Simulation summary

Formula & Method & Remark & Result \\
\hline
gallium phosphide (111)B on a gallium arsenide (111)A substrate, coincidence cell 3 & r2SCAN+rVV10 & - & work of separation 2.66 J/m²; shortest distance across 2.36 Å; interface dipole 0.533 eV \\
SRO(100) on a ScPt(110) substrate & r2SCAN+rVV10 & - & work of separation 3.09 J/m²; shortest distance across 1.88 Å; contact potential 1.19 eV \\
F-43m CdTe(110) on F-43m Li2AgSb(110) & r2SCAN+rVV10 & - & work of separation 0.955 J/m²; shortest distance across 2.79 Å; interface dipole -0.0849 eV \\
R-3m Sb(0001) on Fm-3m Co(111) & r2SCAN+rVV10 & - & work of separation 1.66 J/m²; shortest distance across 2.63 Å; contact potential -1.02 eV \\
Pm-3m TiTc(100) on Fm-3m YPo(100) & r2SCAN+rVV10 & - & work of separation 2.68 J/m²; shortest distance across 2.86 Å; contact potential 0.756 eV \\
Nb$_{5}$N$_{6}$(10$\bar{1}$2) on a gold(110) substrate, coincidence cell 3 & r2SCAN+rVV10 & - & work of separation 1.89 J/m²; shortest distance across 2.08 Å; contact potential -1.56 eV \\
lead sulfide (110) on a barium bismuthate (010) substrate, coincidence cell 3 & r2SCAN+rVV10 & - & work of separation 0.930 J/m²; shortest distance across 1.65 Å; interface dipole -0.0548 eV \\
P-421c Pd4Se(001) on P6/mmm HfB2(11-20) & r2SCAN+rVV10 & - & work of separation 4.62 J/m²; shortest distance across 2.12 Å; contact potential 0.288 eV \\
Pbam PbZrO3(001) on F-43m ZnTe(100) & r2SCAN+rVV10 & - & work of separation 1.01 J/m²; shortest distance across 1.91 Å; interface dipole -0.995 eV \\
copper(001) on an YLF(112) substrate & r2SCAN+rVV10 & this method failed a lab check: a work of adhesion's change between two substrates & work of separation 0.490 J/m²; work of adhesion (at most twice the metal's surface energy) 0.492 J/m²; contact angle 139 degrees \\
C2/m TaTe2(20-1) on C2/m In2Ge2O7(110) & r2SCAN+rVV10 & this method failed a lab check: work of separation & work of separation 0.383 J/m² \\
RbTmS$_{2}$(10$\bar{1}$4) on an As$_{2}$SO$_{6}$(001) substrate & r2SCAN+rVV10 & - & work of separation 0.367 J/m²; shortest distance across 2.45 Å; interface dipole -0.207 eV \\
CuAu(101) on SnO2(101) (rutile structure) & r2SCAN+rVV10 & this method failed a lab check: a work of adhesion's change between two substrates & work of separation 1.38 J/m²; work of adhesion (at most twice the metal's surface energy) 1.38 J/m²; contact angle 91.0 degrees \\
Fm-3m Co(111) on Fm-3m Al(111) & r2SCAN+rVV10 & - & work of separation 3.66 J/m²; shortest distance across 2.29 Å; contact potential 1.16 eV \\
Ta$_{2}$Te$_{3}$(20$\bar{1}$) on a ruthenium(0001) substrate & r2SCAN+rVV10 & - & work of separation 1.59 J/m²; shortest distance across 2.57 Å; contact potential -0.264 eV \\
potassium magnesium fluoride (100) on a lithium fluoride (100) substrate & r2SCAN+rVV10 & - & work of separation 1.14 J/m²; shortest distance across 2.01 Å; interface dipole 0.0217 eV \\
scandium fluoride (110) on a RbTmS$_{2}$(10$\bar{1}$4) substrate & r2SCAN+rVV10 & - & work of separation 0.779 J/m²; shortest distance across 2.12 Å; interface dipole 3.10 eV \\
P-6m2 NbN(10-10) on Pmmn Cu3Ge(021), fit 2 & r2SCAN+rVV10 & - & work of separation 1.61 J/m²; shortest distance across 1.95 Å; contact potential 0.815 eV \\
dimolybdenum boride (001) on a CuAu$_{3}$(100) substrate & r2SCAN+rVV10 & - & work of separation 4.38 J/m²; shortest distance across 2.64 Å; contact potential -0.123 eV \\
zirconium disilicide (021) on an AuSn(10$\bar{1}$0) substrate & r2SCAN+rVV10 & - & work of separation 1.59 J/m²; shortest distance across 2.44 Å; contact potential 0.522 eV \\
VTc(111) on a ruthenium(0001) substrate & r2SCAN+rVV10 & - & work of separation 5.07 J/m²; shortest distance across 2.28 Å; contact potential -1.17 eV \\
Fm-3m MgS(100) on Pnma CaTiO3(001) & r2SCAN+rVV10 & - & work of separation 0.885 J/m²; shortest distance across 2.04 Å; interface dipole 0.775 eV \\
zinc thioaluminate (111) on a copper zinc silicon sulfide (010) substrate & r2SCAN+rVV10 & - & work of separation 0.914 J/m²; shortest distance across 2.26 Å; interface dipole -0.154 eV \\
FeAl$_{3}$Si$_{2}$(110) on a ruthenium(0001) substrate & r2SCAN+rVV10 & - & work of separation 4.33 J/m²; shortest distance across 2.31 Å; contact potential -0.617 eV \\
Fdd2 PtF4(010) on P63/mmc MoTe2(0001) & r2SCAN+rVV10 & - & work of separation 0.633 J/m²; shortest distance across 2.74 Å; interface dipole 4.59 eV \\
thorium oxyselenide (001) on a calcium selenide (100) substrate & r2SCAN+rVV10 & - & work of separation 0.905 J/m²; shortest distance across 2.80 Å; interface dipole 1.34 eV \\
R-3m YOF(0001) on R-3m AgScO2(0001) & r2SCAN+rVV10 & - & work of separation 0.480 J/m²; shortest distance across 2.31 Å; interface dipole -0.397 eV \\
R-3m KErS2(10-14) on P63/mmc WSe2(0001) & r2SCAN+rVV10 & - & work of separation 0.325 J/m²; shortest distance across 3.45 Å; interface dipole -0.153 eV \\
YPt$_{3}$(110) on a Cr$_{5}$B$_{3}$(101) substrate & r2SCAN+rVV10 & - & work of separation 4.69 J/m²; shortest distance across 2.02 Å; contact potential 0.422 eV \\
AlInN$_{2}$(010) [wurtzite (10-10)] on a bismuth oxyselenide (112) substrate, coincidence cell 2 & r2SCAN+rVV10 & - & work of separation 1.74 J/m²; shortest distance across 2.29 Å; interface dipole -0.241 eV \\
tungsten disilicide (110) on a CoPt(101) substrate & r2SCAN+rVV10 & - & work of separation 4.34 J/m²; shortest distance across 2.46 Å; contact potential -0.831 eV \\
P63/mmc GaS(0001) on Pn-3m Cu2O(111) & r2SCAN+rVV10 & - & work of separation 0.497 J/m²; shortest distance across 2.29 Å; interface dipole -0.708 eV \\